{"compound": "Li3PtIn3O8", "space_group": "R-3m", "method": "DFT (r2SCAN)", "effective mass of conduction electrons within the a–b plane [m₀]": 0.49, "c-axis electron effective mass [m₀]": 0.63}
{"compound": "titanium(III) chloride", "space_group": "P3_1", "method": "hybrid DFT (HSE06)", "calculated Eg (direct) [eV]": 2.74}
{"compound": "CaLa2Cu2Al7", "space_group": "R-3m", "method": "DFT (r2SCAN)", "D(EF) [per eV per atom]": 0.40}
{"compound": "NdCoAl4", "space_group": "Pmma", "method": "DFT (r2SCAN)", "B0 [GPa]": 98}
{"compound": "Nb2Rh2GaBi", "space_group": "I-42d", "method": "r2SCAN shifted to the HSE06 gap", "calculated E_onset − Eg [eV]": 0.30, "direct-transition absorption onset at α = 10 × 10⁴ cm⁻¹ [eV]": 1.87, "direct contribution to the absorption coefficient at 589 nm [per μm]": 37, "ideal solar cell efficiency η (thickness L = 0.5 μm, direct absorption) [%]": 24.8}
{"compound": "HfTi2Ru", "space_group": "Immm", "method": "DFT (r2SCAN)", "Bader partial charge averaged over Hf sites [e]": 0.78, "Bader partial charge averaged over Ti sites [e]": 0.74, "Bader partial charge averaged over Ru sites [e]": -2.26}
{"compound": "CaLaY2S4", "space_group": "P2/m", "method": "DFT (r2SCAN)", "imaginary part of the dielectric constant due to interband transitions at 0.5 eV": 58, "imaginary part of the dielectric constant due to interband transitions at 0.75 eV": 16, "imaginary part of the dielectric constant due to interband transitions at 1 eV": 5.2, "imaginary part of the dielectric constant due to interband transitions at 1.25 eV": 2.6, "imaginary part of the dielectric constant due to interband transitions at 1.5 eV": 1.7, "imaginary part of the dielectric constant due to interband transitions at 2 eV": 1.8}
{"compound": "vanadium-gallium", "space_group": "P4/mmm", "method": "DFT (r2SCAN)", "volume [Å3/atom]": 13.8}
{"compound": "Sc5HfIn4", "space_group": "P4/mmm", "method": "DFT (r2SCAN)", "scandium 3d occupation number per atom": 1.8, "centre of gravity of the occupied Sc 3d states with respect to the Fermi energy [eV]": -1.36, "hafnium 5d occupation number per atom": 3.2, "centre of gravity of the occupied Hf 5d states with respect to the Fermi energy [eV]": -1.21, "indium 5s occupation number per atom": 1.1, "centre of gravity of the occupied In 5s states with respect to the Fermi energy [eV]": -5.89}
{"compound": "Zr6RuN", "space_group": "P-1", "method": "DFT (r2SCAN)", "main component Vzz of the EFG tensor at Ru [×10²¹ V/m²]": 13.1, "asymmetry parameter of the electric field gradient at Ru": 0.06, "magnitude of the Ru quadrupole coupling constant [MHz]": 146, "highest zero-field quadrupole resonance frequency of the Ru nuclei [MHz]": 43.8, "main component Vzz of the EFG tensor at N [×10²¹ V/m²]": 1.38, "asymmetry parameter of the electric field gradient at N": 0.95}
{"compound": "MgZnPo2", "space_group": "I-42d", "method": "r2SCAN shifted to the HSE06 gap with spin–orbit coupling", "calculated E_onset − Eg [eV]": 0.00, "direct-transition absorption onset at α = 10 × 10⁴ cm⁻¹ [eV]": 2.11, "direct contribution to the absorption coefficient at 589 nm [per μm]": 10, "ideal solar cell efficiency η (thickness L = 0.5 μm, direct absorption) [%]": 11.7}
{"compound": "CaMgRh4", "space_group": "F-43m", "method": "DFT (r2SCAN)", "PDOS(EF) of calcium 3d orbitals per eV per atom of Ca": 0.12, "PDOS(EF) of rhodium 4d orbitals per eV per atom of Rh": 1.42}
{"compound": "CrPd14Au", "space_group": "P4/mmm", "method": "DFT (r2SCAN)", "Cr local moment [μ_B]": 3.33}
{"compound": "dysprosium(III) selenide", "space_group": "Pnma", "method": "DFT (r2SCAN)", "minimum dysprosium–selenium bond distance d_min [Å]": 2.87}
{"compound": "Tl5Mn3Cl12", "space_group": "P-62m", "method": "r2SCAN+U+rVV10", "total magnetic moment per atom [Bohr magnetons per atom]": 0.71}
{"compound": "SrIn2As2", "space_group": "P2/m", "method": "r2SCAN+rVV10", "electron DOS effective mass [m₀]": 0.14, "effective density of states in the conduction band at room temperature [per cm³]": 1.2e+18, "ΔE to next CB [eV]": 0.23, "hole mass [m₀]": 0.49, "hole density-of-states effective mass [m₀]": 0.80, "effective valence band density of states (300 K) [per cm³]": 1.8e+19}
{"compound": "Ca2Rh4InSb3", "space_group": "P-4m2", "method": "DFT (r2SCAN)", "ΔHf [eV/atom]": -0.73}
{"compound": "Ti2WRh9", "space_group": "P4/mmm", "method": "DFT (r2SCAN)", "small-sphere absorption in water over the 400–700 nm range [μm²/μm³]": 5.7, "small-sphere absorption in water over the 700–1350 nm range [μm²/μm³]": 2.5}
{"compound": "ZnMnSnO4", "space_group": "P4_122", "method": "r2SCAN+U", "G [GPa]": 62.2, "E-modulus [GPa]": 165, "Poisson's ratio σ": 0.32, "mass density [g/cm3]": 5.97, "B [GPa]": 154, "elastic anisotropy (universal index)": 0.27}
{"compound": "C20H18Br4Cl2I2N2O2", "space_group": "P-1", "method": "r2SCAN+rVV10", "splitting of the top two valence bands [eV]": 0.01}
{"compound": "HfCo5B2", "space_group": "Immm", "method": "DFT (r2SCAN)", "N(EF) including spin-orbit coupling [per eV per atom]": 0.59, "spin-orbit-corrected cohesive energy E_coh [eV/atom]": 5.44}
{"compound": "Ti8Ga2C3N3", "space_group": "P-3m1", "method": "DFT (r2SCAN)", "PDOS(EF) of titanium 3d orbitals per eV per atom of Ti": 0.58, "PDOS(EF) of gallium 4s orbitals per eV per atom of Ga": 0.018, "PDOS(EF) of gallium 4p orbitals per eV per atom of Ga": 0.14, "PDOS(EF) of carbon 2p orbitals per eV per atom of C": 0.030, "PDOS(EF) of nitrogen 2p orbitals per eV per atom of N": 0.053}
{"compound": "LiNp4O12", "space_group": "P-1", "method": "r2SCAN shifted to the HSE06 gap", "refractive index n (λ → ∞)": 2.09, "high-frequency relative permittivity": 4.37, "589 nm refractive index": 2.16, "birefringence in the long-wavelength limit": 0.114, "birefringence at a wavelength of 589 nm": 0.132, "νd": 20}
{"compound": "Nb10Sn7", "space_group": "P-31m", "method": "DFT (r2SCAN)", "D(EF) [per eV per atom]": 0.67}